Formula  Space group  Method  Remark  Result
K3O4Cl  #139  SevenNet-0 (machine-learned potential)  -  V/N 22 Å^3/atom
Mg3BeSTe3  R3m  B3LYP  -  compression modulus 43 GPa
SiGe  Pmma  r2SCAN  -  longest Ge bond length in the first coordination shell 2.438 angstrom
Ti3Nb3Si4  #38  GAM  doubtful: it includes the strain energy of another functional's geometry  heat of formation -1.0 eV/atom
ScIn2AlN4  #65  r2SCAN  -  lattice parameter along the a axis 6.354 angstrom; lattice constant b 8.966 angstrom; c-axis lattice parameter 3.191 angstrom; density 6.532 g/cm3; average nearest-neighbor distance 2.188 angstrom
MgZn6Se7  #160  PBEsol  -  hole effective mass m_h* harmonically averaged over directions 0.275 m_e; Voigt–Reuss–Hill shear modulus 25.58 GPa; aggregate Young's modulus Y (VRH) 67.46 GPa; single-crystal elastic constant C11 103.3 GPa; single-crystal elastic constant C12 44.17 GPa
TiSi4C5  #119  PBEsol  -  V/N 11 Å^3/atom
RbIBr2  #194  PBEsol  -  ε_∞ (isotropic average) 2.839; orientationally averaged refractive index in the long-wavelength limit 1.685; Δn (n_e − n_o) 0.596